HSE predicts that the orthorhombic CuHf$_{2}$Si$_{4}$(001) surface [Cmcm] (9.1 Å thick film) has a work function of 4.45 eV.
mBEEF gives the trigonal HfNZr(11-20) surface [P3m1] (8.1 Å thick film) (remark: doubtful: it includes the strain energy of another functional's geometry) a surface energy of 1.98 J/m².
HSE gives tetragonal CoFe$_{2}$NiPt$_{2}$ [P4mm] a net moment of 1.71 μB per atom.
HSE predicts that the orthorhombic ordered Mg$_{0.5}$Zn$_{0.5}$O(100) surface [Pna2$_{1}$] (8.5 Å thick film) has an electron affinity of 2.94 eV.
r2SCAN+rVV10 predicts that the (100) surface of Ta4Cr [I4/m] (3.6 Å film) has a work function of 4.09 eV.
r²SCAN predicts that Fe6Ga4Si3Ge5 [Amm2] has a volume of 13.1 Å³ per atom.
TASK gives the monoclinic ClNaO$_{2}$(100) surface [C2/c] (8.7 Å thick film) an electron affinity of 1.24 eV.
r²SCAN gives the cubic Ni$_{2}$SnTi(110) surface [Fm-3m] (8.5 Å thick film) a surface energy of 1.56 J/m².
HSE predicts that In7Al [Fm-3m] (remark: doubtful) has a density of states within about 0.4 eV of the Fermi level of 0.528 states/eV per atom.
GGA-PBEsol predicts that orthorhombic Ca$_{6}$GaZn$_{5}$ [Cmmm] has a density of states within about 0.4 eV of the Fermi level of 0.610 states/eV per atom.
GGA-PBEsol gives the hexagonal AgIn$_{3}$La$_{3}$Rh$_{2}$(10-10) surface [P-62m] (6.5 Å thick film) (remark: doubtful) a density of states within about 0.2 eV of the Fermi level of 0.713 states/eV per atom.
DFT-LDA gives the tetragonal AuCuZr(100) surface [I4mm] (8.5 Å thick film) (remark: doubtful: it includes the strain energy of another functional's geometry) a surface energy of 2.11 J/m².
HSE gives the orthorhombic N$_{2}$TaZr$_{3}$(010) surface [Cmcm] (11.0 Å thick film) a density of states within about 0.2 eV of the Fermi level of 0.506 states/eV per atom.
GGA-PBEsol gives a film with its surfaces parallel to the (100) planes of In1 Pr2 Pt2 (about 8 Å thick) a work function of 2.85 eV.
optB86b-vdW predicts that Hf6GaSb2 [P-62m] has a density of states within about 0.4 eV of the Fermi level of 0.399 states/eV per atom.
r²SCAN gives a (100)-cut slab of Ta$_{4}$W (film thickness ~7 Å, {210}-oriented with respect to the parent cubic axes) a density of states within about 0.2 eV of the Fermi level of 0.870 states/eV per atom.